Hf$_2$PbSrO$_6$ in #146 was studied in hybrid DFT (HSE06), where its computed band-gap energy equals 4.43 eV.

Within HSE06+D3, Hg$_2$P$_2$Se$_6$ in #15 is found to have a computed band-gap energy of 1.91 eV.

TaAgRb$_2$Te$_4$ in #70 was studied in hybrid DFT (HSE06), where its computed band-gap energy equals 2.12 eV.

Within DFT (r2SCAN), Ge3N4 in C2/m is found to have a computed band-gap energy of 1.92 eV.

BiCs$_6$TeF in #216 was studied in DFT (r2SCAN), where its computed band-gap energy equals 0.00 eV.

Within r²SCAN+rVV10, sodium selenide in #129 is found to have a computed band-gap energy of 2.30 eV.

Within hybrid DFT (HSE06), AuHgSI in #57 is found to have a computed band-gap energy of 2.48 eV.

Within HSEsol, Pd$_2$RbS$_2$ in #187 is found to have a computed band-gap energy of 1.62 eV.

TaGaPb$_2$O$_6$ in #225 was studied in hybrid DFT (HSE06), where its computed band-gap energy equals 3.81 eV.

Eu$_2$ON in #123 was studied in hybrid DFT (HSE06), where its computed band-gap energy equals 0.00 eV.

Within r²SCAN+rVV10, AuRbBr$_3$ in #12 is found to have a computed band-gap energy of 0.43 eV.

potassium hexabromohafnate in #87 was studied in hybrid DFT (HSE06), where its computed band-gap energy equals 4.44 eV.

ordered Cs$_{0.5}$Rb$_{0.5}$FeO$_2$ in #4 was studied in r²SCAN+U, where its computed band-gap energy equals 3.64 eV.

Within hybrid DFT (HSE06), KAuH2 in I4/mcm is found to have a computed band-gap energy of 1.21 eV.

PdK$_2$Te$_2$ in #71 was studied in hybrid DFT (HSE06), where its computed band-gap energy equals 0.89 eV.

LiNiCuGe in F-43m was studied in DFT (r2SCAN), where its computed band-gap energy equals 0.00 eV.